DFT results

At the PBEsol level, a neutral Si-site vacancy (10-fold site) in ZrTiPt2Si2 in R3m (24-atom simulation cell, with respect to the elemental phases) shows a formation energy of 3.92 eV.
At the PBEsol level, a neutral Sb-on-In antisite defect in Ca3InNSb2 in Immm (35-atom simulation cell, with respect to the elemental phases) shows a formation energy of 0.37 eV.